First-principles data

Task: estimate the PBEsol+DMFT result for trigonal BaNbP2O8 in P-3m1.
Answer: maximum long-time d-shell magnetic moment in the paramagnetic phase 0.877 μB and largest instantaneous d-electron local moment 1.486 μB

Task: estimate the PBEsol result for rhombohedral FrOsF6 in R-3 (remark: without LO-TO splitting).
Answer: highest phonon wavenumber at q = 0 (without LO–TO splitting) 661 cm^-1

Task: estimate the HSE06 result for the monoclinic BaAsF(010) surface in C2/m (4.5 Å thick film) (remark: doubtful).
Answer: computed bandgap energy 0.29 eV

Q: What does r2SCAN give for monoclinic SrP3 in C2/m?
A: The E_form is -0.78 eV per atom.

Q: What does PBEsol+DMFT give for MnAu4Al2 in I4/mmm?
A: The maximum long-time d-shell magnetic moment in the paramagnetic phase is 3.478 μB and the largest instantaneous d-electron local moment is 3.628 μB.

Q: What does PBEsol+DMFT give for monoclinic PdTaF6 in C2/m?
A: The maximum long-time d-shell magnetic moment in the paramagnetic phase is 0.958 μB and the largest instantaneous d-electron local moment is 1.000 μB.

Q: What does HSE06 give for Te-site I (I_Te) in monoclinic Nb5Te in C2/m (1 of 4 replaced)?
A: The electronic DOS in a window of about ±0.4 eV centered on the Fermi energy is 0.533 states/eV per atom.

Task: estimate the r2SCAN result for Cd substituting for In (site 3 of 3) in Ca2In8Ga in Cmmm (1 in 24).
Answer: lattice parameter a 6.813 Å, lattice parameter b 6.790 Å, unit-cell parameter c 12.20 Å, average distance from the dopant site to its 11 nearest neighbors 3.217 Å and atomic volume change ΔΩ/Ω0 -0.636 %

Q: What does HSE06 give for the tetragonal Ni4Cu(110) surface in I4/m (7.8 Å thick film) (remark: doubtful)?
A: The work function is 4.13 eV.

Task: estimate the HSE06 result for the rhombohedral KBiSe2(11-20) surface in R3m (4.2 Å thick film).
Answer: mean nearest-neighbour distance 2.780 Å, distance between the top and bottom atomic planes of the slab 2.090 Å and separation of the closest pair of atoms 2.630 Å

Q: What does HSE06 give for RbKMg6Cd2P6 in Fmm2?
A: The average distance from Rb to its 20 nearest neighbors is 4.028 Å.

Q: What does LDA give for rhombohedral GeTiSe3 in R-3?
A: The electronic DOS in a window of about ±0.2 eV centered on the Fermi energy is 0.618 states/eV per atom and the maximum atom-resolved spin moment is 0.001 μB.

Task: estimate the r2SCAN result for hexagonal SrNiO3 in P63/mmc.
Answer: E_form -1.94 eV per atom

Task: estimate the HSE12s result for orthorhombic La2Ni3Pd2Au2 in Fmm2.
Answer: cell volume per atom 17.7 Å³/atom

Q: What does r2SCAN give for Cr-site Co (Co_Cr) in cubic Mo3Cr in Pm-3n (1 of 8 replaced)?
A: The lattice parameter a is 4.900 Å, the average distance from the dopant site to its 12 nearest neighbors is 2.735 Å and the atomic volume change ΔΩ/Ω0 is -0.431 %.

Task: estimate the PBEsol result for the (11-20) surface of NiCu3 in R-3m (5.0 Å film).
Answer: electronic DOS in a window of about ±0.2 eV centered on the Fermi energy 0.784 states/eV per atom, near-EF spin polarization -42.08 % and maximum atom-resolved spin moment 0.414 μB

Task: estimate the LDA (VWN) result for trigonal CoSeS in P3m1.
Answer: electronic DOS in a window of about ±0.2 eV centered on the Fermi energy 0.676 states/eV per atom and Fermi-surface average of vF 3.762 10⁵ m/s

Q: What does vdW-DF give for a nanosheet of triclinic ordered ReS0.5Te1.5 in P-1 (1-layer)?
A: The conduction band minimum below the vacuum level is 3.86 eV.

Q: What does EAM (force field) give for FeCoPt2 in I4/mmm?
A: The Voigt–Reuss–Hill shear modulus is 60.42 GPa, the isotropic Young's modulus in the Voigt–Reuss–Hill (VRH) scheme is 166.3 GPa, the second-order elastic constant C11 is 292.4 GPa, the second-order elastic constant C12 is 197.8 GPa, the second-order elastic constant C13 is 204.6 GPa and the second-order elastic constant C33 is 235.5 GPa.

Task: estimate the MS-B86bl result for a neutral Se antisite on the Au site (Se_Au) (2-fold site) in monoclinic ScAuOSe in P21 (32-atom supercell, referenced to the pure elements) (remark: doubtful: it includes the strain energy of another functional's geometry).
Answer: E_form 0.66 eV

Task: estimate the PBEsol result for Be2C in Fm-3m.
Answer: hole conductivity effective mass (directional harmonic mean) 0.295 mₑ, Voigt–Reuss–Hill shear modulus 236.9 GPa, isotropic Young's modulus in the Voigt–Reuss–Hill (VRH) scheme 513.7 GPa, second-order elastic constant C11 580.5 GPa, second-order elastic constant C12 18.44 GPa and second-order elastic constant C44 211.4 GPa
In the lab, it shows a Young's modulus of 344 GPa (ceramic, 298 K, hot pressed, 92% dense, 90-96% pure, flexure).

Task: estimate the HSE12s result for the (010) surface of NaSnF2Br in P21/m (4.0 Å film).
Answer: computed bandgap energy 4.96 eV

Q: What does HSE06 give for a neutral Sr vacancy (16-fold site) in SrPd2Ga in R-3m (48-atom cell, from the pure elements) (remark: doubtful: it includes the strain energy of another functional's geometry)?
A: The E_form is 1.44 eV.

Task: estimate the PBEsol result for a thin film exposing the (001) face of ScPdIn2 (thickness ≈ 11 Å, indices referred to the ordered cell, Sn substituted for the outermost In).
Answer: mean nearest-neighbour distance 2.757 Å, distance between the outermost atomic planes 10.04 Å and distance from a substituted site to the nearest host atom in the film 2.720 Å

Task: estimate the HSE06 result for the (010) surface of Rb4Hg2O in C2/m (8.5 Å film) (remark: doubtful: it includes the strain energy of another functional's geometry).
Answer: surface formation energy 0.12 J/m2

Q: What does r2SCAN give for the neutral Nb vacancy (V_Nb) in cubic Ta2NbRu in Fm-3m (32-atom supercell)?
A: The mean outward NN displacement Δr around the defect is -0.069 Å and the greatest distance moved by any host atom is 0.069 Å.

Task: estimate the MS0 result for cubic ZrV2O7 in Pa-3 (remark: doubtful: it includes the strain energy of another functional's geometry).
Answer: E_form -2.86 eV per atom

Q: What does r2SCAN give for hexagonal ZrPtZn in P-62m?
A: The second-order elastic constant C33 is 179.7 GPa, the second-order elastic constant C44 is 68.73 GPa, the VRH Poisson's ratio is 0.352, the longitudinal wave velocity of the polycrystalline aggregate is 4.534 km/s, the polycrystalline shear wave velocity is 2.164 km/s and the Debye characteristic temperature from elastic data is 279.7 K.

Q: What does PBEsol give for the neutral Al vacancy (V_Al) in tetragonal Ag5Al in P4/mmm (24-atom supercell, Ag-rich conditions) (remark: doubtful)?
A: The E_form is 0.68 eV.

Q: What does PET-OMat-S (machine-learned potential) give for Zn substituting for Al (6-fold site) in MgGaAlO4 in Cm (1 in 8)?
A: The substitution energy is 5.12 eV.

Q: What does r2SCAN give for a neutral Ga vacancy (5-fold site) in SrNiGa3 in I4mm (25-atom cell)?
A: The mean outward NN displacement Δr around the defect is 0.338 Å and the greatest distance moved by any host atom is 0.338 Å.

Q: What does PBEsol give for the neutral Ag vacancy (V_Ag) (site 1 of 2) in triclinic SrAg2SnS3Se in P1 (32-atom supercell)?
A: The computed energy gap between occupied and unoccupied states is 0.000 eV.